DFT results

- CNVW (P3m1, no. 156), +1.6% axial strain along [1-100] at fixed cross-section: DFT-LDA DOS near EF (about ±0.2 eV) 0.561 states/eV per atom
- Li4MnTe4 (I-42m, no. 121): DFT-LDA DOS near EF (about ±0.2 eV) 0.411 states/eV per atom, spin polarization near EF 99.45 %, largest local spin magnetic moment μ_spin 3.202 Bohr magnetons
- Ag2Hf5Ta (P-4m2, no. 115), uniaxially strained by -2.4% along [001]: DFT (PBEsol) DOS near EF (about ±0.2 eV) 0.944 states/eV per atom, total energy per atom referenced to zero strain 9.096 meV/atom, longitudinal stress in uniaxial tension (+) or compression (−) -6.327 GPa
- Ag2Br6Mo (R-3, no. 148), uniaxially strained by -0.5% along [11-20]: rev-vdW-DF2 DOS near EF (about ±0.2 eV) 0.522 states/eV per atom, spin polarization near EF 99.86 %, largest local spin magnetic moment μ_spin 1.776 Bohr magnetons, total energy per atom referenced to zero strain 0.074 meV/atom, longitudinal stress in uniaxial tension (+) or compression (−) -0.130 GPa
- Nb3Si2 (P4/mbm, no. 127), +1.6% equibiaxial strain in (100): r2SCAN meta-GGA DOS near EF (about ±0.2 eV) 0.627 states/eV per atom, total energy per atom referenced to zero strain 8.701 meV/atom, ⟨σ∥⟩ (tension positive) 5.699 GPa
- NiPdSnY2 (Imm2, no. 44): r2SCAN meta-GGA DOS near EF (about ±0.2 eV) 0.545 states/eV per atom
- Cr5V3 (P4/mmm, no. 123), ε_biax = +2% in the (110) plane, all other strains zero: optB86b-vdW DOS near EF (about ±0.2 eV) 0.650 states/eV per atom
- AgAu2Fe4 (Cmmm, no. 65): MS-B86bl DOS near EF (about ±0.2 eV) 0.655 states/eV per atom, spin polarization near EF -51.01 %, largest local spin magnetic moment μ_spin 2.712 Bohr magnetons
- Co3Mn2NiPd2 (P-4m2, no. 115): PBEsol+SOC DOS near EF (about ±0.2 eV) 1.472 states/eV per atom, largest local spin magnetic moment μ_spin 3.129 Bohr magnetons, maximum absolute m_orb over all atomic sites 0.088 Bohr magnetons
- Al4Ca2Ge3Li (P-4m2, no. 115): DFT (PBEsol) DOS near EF (about ±0.2 eV) 0.381 states/eV per atom
- Ca2Ga3LaPdPt2 (Amm2, no. 38): HSE12 DOS near EF (about ±0.2 eV) 0.394 states/eV per atom
- HfIr3 (Pm-3m, no. 221): r2SCAN+SOC DOS near EF (about ±0.2 eV) 0.664 states/eV per atom
- Rh3Y2Zr2 (R-3m, no. 166), -1% equibiaxial strain in (0001): DFT (PBEsol) DOS near EF (about ±0.2 eV) 0.707 states/eV per atom, total energy per atom referenced to zero strain 1.757 meV/atom, ⟨σ∥⟩ (tension positive) -1.195 GPa
- MoPt3 (Pm-3m, no. 221): HSE06 hybrid DFT DOS near EF (about ±0.2 eV) 0.556 states/eV per atom, spin polarization near EF 72.33 %, isotropic shear modulus μ (Hill approximation) 109.3 GPa, aggregate Young's modulus Y (VRH) 289.0 GPa, C11 366.1 GPa, C12 223.4 GPa
- In8Al (I4/mmm): r2SCAN meta-GGA (remark: doubtful) DOS near EF (about ±0.2 eV) 0.473 states/eV per atom
- hafnium digermanide (HfGe2) (Cmcm, no. 63), uniaxially strained by +1% along [001]: DFT (PBEsol) DOS near EF (about ±0.2 eV) 0.279 states/eV per atom, total energy per atom referenced to zero strain 0.924 meV/atom, longitudinal stress in uniaxial tension (+) or compression (−) 1.651 GPa
- PdPt5 (C2/m, no. 12), P = 5 GPa: r2SCAN meta-GGA DOS near EF (about ±0.2 eV) 1.675 states/eV per atom
- Ni2AuZn (I4/mmm): AM05 (remark: doubtful: the average over energy may be far from the value at the Fermi level itself, and can even change the other way) DOS near EF (about ±0.2 eV) 0.904 states/eV per atom
- BMoV (Cmcm, no. 63), in the unit cell of TaMoB: BEEF-vdW DOS near EF (about ±0.2 eV) 0.507 states/eV per atom
- Ti3NiS6 (R-3): GFN1-xTB (tight binding) (remark: doubtful: it relaxed to a cell whose proportions differ from the given one's by over 8%) DOS near EF (about ±0.2 eV) 2.192 states/eV per atom
- Co4Rh5Zn (P4/mmm), +1% uniaxial strain along [100]: DFT (PBEsol) DOS near EF (about ±0.2 eV) 1.517 states/eV per atom, spin polarization near EF -1.32 %, largest local spin magnetic moment μ_spin 1.585 Bohr magnetons, total energy per atom referenced to zero strain 0.901 meV/atom, longitudinal stress in uniaxial tension (+) or compression (−) 2.539 GPa
- Cr2B (I4/mcm), at 4.5 GPa: r2SCAN-L DOS near EF (about ±0.2 eV) 0.817 states/eV per atom
- Ge2Pd5Sr (Immm, no. 71), P = 6 GPa: TASK DOS near EF (about ±0.2 eV) 0.362 states/eV per atom
- NiTa5W4 (P4/mmm, no. 123): DFT-LDA DOS near EF (about ±0.2 eV) 0.848 states/eV per atom
- Hf3SSeTe4 (P3m1, no. 156), P = 8 GPa: r2SCAN+D3(BJ) DOS near EF (about ±0.2 eV) 0.232 states/eV per atom
- Mn7Fe (I4/mmm): r2SCAN meta-GGA DOS near EF (about ±0.2 eV) 0.877 states/eV per atom, spin polarization near EF -3.99 %, largest local spin magnetic moment μ_spin 2.504 Bohr magnetons
- Al3Hf3PdRh2 (P-62m, no. 189), -3% equibiaxial strain in (0001): r2SCAN meta-GGA DOS near EF (about ±0.2 eV) 0.466 states/eV per atom, ⟨σ∥⟩ (tension positive) -4.837 GPa
- Mn5Sc4W (P4/mmm, no. 123): r2SCAN meta-GGA (remark: doubtful) DOS near EF (about ±0.2 eV) 1.018 states/eV per atom, spin polarization near EF -38.15 %, largest local spin magnetic moment μ_spin 3.899 Bohr magnetons, Poisson's ratio from the Hill-averaged bulk and shear moduli 0.243, longitudinal wave velocity of the polycrystalline aggregate 4.591 km/s, polycrystalline transverse sound velocity 2.676 km/s
- IrMnRhV (Pmmm, no. 47): DFT (PBEsol) (remark: doubtful) DOS near EF (about ±0.2 eV) 0.833 states/eV per atom, mean magnitude of the group velocity on the Fermi surface 4.171 10⁵ m/s, spin polarization near EF -32.39 %, isotropic shear modulus μ (Hill approximation) 152.0 GPa, aggregate Young's modulus Y (VRH) 382.5 GPa, largest local spin magnetic moment μ_spin 2.168 Bohr magnetons
- CMo2N3Ta2 (P3m1, no. 156), uniaxially strained by +1% along [0001]: DFT (PBEsol) DOS near EF (about ±0.2 eV) 0.319 states/eV per atom, total energy per atom referenced to zero strain 2.258 meV/atom, longitudinal stress in uniaxial tension (+) or compression (−) 7.148 GPa
- Ag4Au5Zn (P2/m, no. 10), uniaxially strained by -0.5% along [100]: r2SCAN+SOC DOS near EF (about ±0.2 eV) 0.269 states/eV per atom
- UAuCu4 (F-43m), +0.8% uniaxial strain along [001]: HSE06 hybrid DFT (remark: not the ground state) DOS near EF (about ±0.2 eV) 0.508 states/eV per atom, spin polarization near EF 9.26 %, largest local spin magnetic moment μ_spin 1.922 Bohr magnetons